First-principles data

Q: What does MACE-MPA-0 (machine-learned potential) give for Cs3KTa3BiO12 (space group #166) (remark: doubtful: the cell and its end members may not have kept one structure)?
A: The energy relative to the composition-weighted average of K4Ta3BiO12 and Cs4Ta3BiO12 in their Im-3m forms is 8.487 meV/atom.